Simulation summary

* Nb2IrPt5 (space group I4/mmm), -2% uniaxial strain along [100]: HSE calculated band gap 0.00 eV
* InAlP2 (space group I-42d), -3% biaxial strain in the (001) plane: GGA-PBEsol volume 22.0 Å³/atom
* TiSi2C3 (space group P63mc), +1% uniaxial strain along [0001]: r²SCAN (remark: without LO-TO splitting) highest zone-center phonon 860 cm-1
* AlBN2 (space group P-4m2), at 2.5 GPa: LDA volume 7.8 Å³/atom